Within rev-vdW-DF2//r2SCAN+rVV10, the reaction Hf(hfac)4* → Hf(hfac)4(g) at the added Hf atom (originally bonded to 6 F) on HfF4(100) with one added HfF4 unit (1.52 nm² cell) (remark: not checked against measurements; crowded by its periodic images) is found to have an energy change on desorption of the etch product of 1.23 eV. Within HSE06 on r2SCAN+rVV10 geometries, Hf₀.₅Zr₀.₅O₂:Sc,Ta (3.12 and 3.12 cat%, respectively) in the monoclinic P21/c phase (stress-free, one quasi-random Hf15Zr15ScTaO64 cell) (remark: not checked against measurements) is found to have an energy difference from the polar Pca2_1 phase, E − E(Pca2_1) of -65.9 meV per formula unit. An O atom (neighbours Ga at 1.86 Å (which has 4 O), Ga at 1.96 Å (4 O), In at 2.27 Å (5 O), In at 2.57 Å (6 O); 2.08 Å from the defect) at an O vacancy (charge 0; the missing O was bonded to 1 In, 2 Ga and 1 Zn; nearest metals In at 1.7 Å, Ga at 2.0 Å, Zn at 2.1 Å, Ga at 2.2 Å and In at 3.7 Å) in amorphous In-Ga-Zn-O (In:Ga:Zn = 3:1:2) was studied in HSE06 on r2SCAN geometries (remark: such values missed their lab check; a learned potential made the glass; it may ionize in a larger cell), where its ¹⁷O QCC (C_Q) equals 5.29 MHz and its EFG asymmetry parameter η equals 0.16. Within rev-vdW-DF2, a bilayer of GaSe-type In2SSe (Se-In-In-S from the bottom) on InSe midway between AbbA BccB and AbbA CaaC stacking (sites lettered from the bottom, anions in capitals, strained to a common lattice) (remark: not checked against measurements) is found to have an electrostatic potential step Δφ across the slab (vacuum above minus below) of -232.1 mV. Within r2SCAN+rVV10, the reaction N-AlMe(OiPr)* + H → N-Al(OiPr)(CH2)* + H2 (hydrogen abstraction by a radical; following N-H* + AlMe2(OiPr) → N-AlMe(OiPr)* + CH4; the grafted Al is bonded to one N and one NH2 of the surface) on AlN(101̄0) surface terminated by one NH₂ per top-layer Al and one H per top-layer N (0.93 nm² cell) is found to have a net Bader charge of the reacting C atom at the saddle point of -0.79 e. A surface Hf atom (bonded to 6 O, and to O of the adsorbate; 1.6 Å below the adsorbate-free surface's top heavy atom; one of 2 alike) beside the adsorbed product of the step O-H* + MoO2Cl2 → O-MoO2Cl* + HCl on hydroxylated (1̄11) surface of monoclinic HfO₂ with 2.3 terminal and 2.3 bridging OH groups per nm² (coverage 0.76 per nm²) was studied in PBEsol ΔSCF on r2SCAN+rVV10 geometries (remark: its lab check passed, but had no case like this; its calibration, in a metal, may not carry over; the product may have lower forms; less sure for a transition metal in a compound), where its Hf 4f7/2 core ionization energy (relative to the vacuum level of the surface with no adsorbate, calibrated using one experimental peak) equals 21.12 eV. The reaction Sc (adatom) + Al (top layer) → Sc (top layer) + Al (adatom) (an adatom's exchange into the top layer) on clean AlN(10-10) (1.23 nm² cell) was studied in RPBE//r2SCAN+rVV10 (remark: not checked against measurements), where its ΔE_rxn equals -0.34 eV and its reaction energy for forming the product at the most favourable site found equals -0.43 eV. Within HSE06, a Si dangling bond (backed by two Si and one Ge, a model of the Pb1 centre) near the interface of SiO₂ layer on Si₀.₇₅Ge₀.₂₅(001) strained to match silicon in-plane (1.0 Å into the Si0.75Ge0.25 from interface 1) (remark: one site in one model; one charge is only metastable; this method failed its lab check on Si and SiC) is found to have a Fermi level position above the Si₀.₇₅Ge₀.₂₅ VBM where the stable charge state changes between +1 and 0 of -0.12 eV. Within rev-vdW-DF2, the band of the antisymmetric Hf-N stretch of N bonded to two C and Hf (mixed with the rock of CH3 bonded to N; one mode per cell) at the reacting site after the step Ge-H* + Hf(NEtMe)4 → Ge-Hf(NEtMe)3* + HNEtMe on Ge(100)-(2×1):H with one H bonded to each Ge of every dimer (1.3 nm² cell) (remark: the product may have lower forms) is found to have a mean bond distance of the stretching bonds of 2.015 Å. Within transition-state theory on rev-vdW-DF2//r2SCAN+rVV10, the reaction WF6 → WF5* + F* at a full inhibitor layer of acetic acid (bound by AcOH → C2H3O2* + ½ H2; 5.6 per nm²) on bare (100) face of TiN (1.78 nm² cell, gas at 10 Pa) (remark: not checked against measurements; from a constrained structure, not a true saddle; other bonds change too; the inhibitors move aside, over an unknown barrier; with estimated vibrations) is found to have a common logarithm of the rate coefficient for the reverse process (per second) at 400 °C of 7.1. Within r2SCAN on PBEsol geometries, vacancies created by randomly removing Rh atoms in rhodium silicide (RhSi) (space group Pnma, No. 62) (12.0 per 100 lattice sites, or 24% of the Rh sites) is found to have a density of states at the Fermi level of 0.30 states/(eV atom). SiH₃ adsorbate on a clean NiSi(010) substrate, space group Pnma (No. 62, standard setting), b shortest (coverage 0.89 per nm², intact) was studied in RPBE (remark: not checked against measurements; the thin slab distorts; the surface is metastable, as it has a lower form; at best metastable, as a reacted form is lower in r2SCAN+rVV10), where its ΔE_ads (negative means binding) equals -1.94 eV. Within a collision-limit estimate on CCSD(T)//PBE0-D3(BJ), the gas-phase reaction AlMe3(thf) → AlMe3 + THF (thf: tetrahydrofuran) (remark: not checked against measurements) is found to have a maximum possible log10 k∞ at 200 °C, k∞ in s⁻¹ of 7.8, a maximum possible log10 k∞ at 300 °C, k∞ in s⁻¹ of 9.6 and a maximum possible log10 k∞ at 400 °C, k∞ in s⁻¹ of 10.8. aqueous HSO4⁻ (singlet, protonated at sulfuryl O; ligand, in any protonation state: sulfate) was studied in ωB97M-V/SMD//B3LYP-D4 with no outer waters, where its energy of the highest occupied molecular orbital equals -10.128 eV, its lowest unoccupied MO energy (orbital may be spatially diffuse) equals 0.955 eV, its continuum solvation energy equals -285.1 kJ mol⁻¹ and its dipole moment in the center-of-mass frame equals 4.09 D. wurtzite ZnO with Be on 25% of the cation sites (stress-free, one quasi-random Zn36Be12O48 cell) was studied in HSE06 (remark: not checked against measurements), where its unit-cell parameter a equals 3.106 Å and its c-axis length equals 4.995 Å. gaseous Pt(O2CH)2 (name: bis(formato)platinum) was studied in ωB97X-D3(BJ), where its Hirshfeld charge of the platinum atom equals 0.41 e and its Hirshfeld charge on each formato ligand equals -0.20 e. The reaction O-H* + AlEt3 → O-AlEt2* + C2H6 (first ligand exchange) on hydroxylated α-Al2O3(0001), with 15.3 bridging OH per nm² (1.37 nm² cell) was studied in rev-vdW-DF2//r2SCAN+rVV10 (remark: not checked against measurements), where its adsorption energy before reaction (negative if bound) equals -1.54 eV, its reaction energy from separated reactants to separated products equals -2.19 eV, its overall reaction energy at the best site found, separated reactants to separated products equals -2.59 eV, its reaction energy excluding product desorption (separated reactants to adsorbed products) equals -2.44 eV and its E_des (product) equals 0.26 eV. Zr3As2 (space group Pnma) (r2SCAN structure, axes b < c < a) was studied in r2SCAN + SOC + Boltzmann transport with a constant mean free path (remark: the same calculation in r2SCAN missed its lab check), where its 1/(e·abs(mean RH)) at 295 K equals 1.53 ×10²² cm⁻³ and its Hall mobility μH at 295 K per nanometer of mean free path equals 1.25 cm²/(V s). A Zn atom (neighbours O at 1.94, 1.94, 1.95 and 1.98 Å; nearest metal Zn at 3.03 Å; 2.07 Å from the defect) at an O vacancy (charge +2; the missing O was bonded to 1 In, 1 Ga and 1 Zn; nearest metals In at 1.7 Å, Zn at 2.1 Å, Zn at 3.0 Å, Ga at 3.1 Å and Ga at 3.4 Å) in amorphous InGaZnO4 was studied in r2SCAN (remark: not checked against measurements; a learned potential made the glass; includes a lasting rearrangement of the glass; without the cell's charged background, about 0.2 eV higher per unit of positive charge; with the core hole its sign may differ), where its Zn 1s binding energy shift in the initial-state approximation, relative to the Zn mean in the pristine film equals -0.67 eV and its initial-state zinc 1s core-electron binding energy minus that of the same atom without the defect equals -0.47 eV. A Ti atom (bonded to 3 O at 2.02 to 2.33 Å and 3 N at 2.07 to 2.10 Å; in the electrode's outer plane) in a stack of monoclinic HfO2(001) between TiN(111) electrodes was studied in r2SCAN (remark: one small model of the interface), where its q_Bader(Ti) in the ground state equals 1.80 e. Within r2SCAN on r2SCAN+rVV10 geometries, a C atom (in C7H9O2Si; bonded to H and 2 C; one of 5 alike) of the adsorbed product of the step O-SiPh(OMe)2* + H2O → O-SiPh(OH)(OMe)* + MeOH (earlier: SiPh(OMe)3 binds at O-H and loses OMe as MeOH) on amorphous SiO2 with 4.1 OH per nm² (coverage 0.69 per nm²) (remark: one small patch, and a learned potential made the glass; the surface is metastable, as it has a lower form; the product may have lower forms) is found to have a ground-state q_Bader(C) of -0.11 e, a C Bader charge (core-hole state, incl. hole charge) of -1.24 e, a change in adsorbate Bader electron population from the ground state to the core-hole state (overestimates electron transfer) of 0.06 and an initial-state ΔBE(C 1s) range across like atoms (max − min) of 0.27 eV. Within HSE06 on r2SCAN+rVV10 geometries, polar orthorhombic (Pca21) HfO₂ with Sc on 6.25% of the cation sites and compensating vacancies on 1.56% of the O sites ((001) film at -3% biaxial strain, one quasi-random Hf30Sc2O63 cell, lowest unconstrained path found for polarization reversal in 32 formula units) (remark: not checked against measurements; the path passes a structure below both polar states) is found to have a barrier height for polarization switching of 27.4 meV per formula unit. A full inhibitor layer of aniline (bound by aniline + OH* → C6H6N* + H2O) on Cu₂O(100) with 5.6 bridging OH per 100 Å² (model for the native oxide on copper) (1.43 nm² cell, 4.2 molecules per nm²) was studied in r2SCAN+rVV10, where its maximum pinhole diameter after loss of the most weakly bound molecule equals 2.6 Å, its fractional coverage based on van der Waals radii equals 0.95, its diameter of the largest opening between the molecules equals 1.1 Å and its mean molecular height above the surface, measured to the topmost atom equals 4.6 Å. A C atom (in CH3; bonded to 3 H, and to 3 Mo of the surface) of reacted HfCp2Me2 (split into C11H13Hf (on Mo) and CH3 (on Mo)) on adsorbate-free Mo(110) (coverage 0.89 per nm²) was studied in PBEsol ΔSCF on r2SCAN+rVV10 geometries (remark: not checked against measurements; other products may be lower), where its core-level C 1s binding-energy shift (relative to C bonded to 3 H and Hf in gaseous HfCp2Me2, after adding the adsorbate-free surface's work function) equals 0.57 eV.